ZrRhAu2 in I4/mmm by r²SCAN -> resistivity–mean free path product along the worst axis 27.4 ×10⁻¹⁶ Ω m²
CaRh2GeSi in I4mm, tetragonal by r²SCAN -> resistivity–mean free path product along the worst axis 20.0 ×10⁻¹⁶ Ω m²